According to PBEsol, Ag5AuIn2 (C222) (-1.6% uniaxial strain along [010]) (remark: doubtful: the k-mesh, or the interpolation on it, may be too coarse) has an average DOS within approximately ±0.2 eV of the Fermi level of 0.309 states/eV per atom.

According to r2SCAN, LaCu3Pt2 (P6/mmm) (+1.6% uniaxial strain along [1-100]) has an average DOS within approximately ±0.2 eV of the Fermi level of 0.280 states/eV per atom, an E<sub>strained</sub> − E<sub>unstrained</sub> of 1.695 meV atom⁻¹ and a uniaxial stress σ (positive in tension) of 2.036 GPa.

At the r2SCAN level, Si<sub>6</sub>TaTiW (No. 3) (+1.5% uniaxial strain along [001]) shows an average DOS within approximately ±0.2 eV of the Fermi level of 0.318 states/eV per atom, an E<sub>strained</sub> − E<sub>unstrained</sub> of 3.385 meV atom⁻¹ and a uniaxial stress σ (positive in tension) of 5.233 GPa.

At the PBEsol level, HfNi5 (F-43m) (remark: doubtful: the k-mesh, or the interpolation on it, may be too coarse) shows an average DOS within approximately ±0.2 eV of the Fermi level of 1.105 states/eV per atom.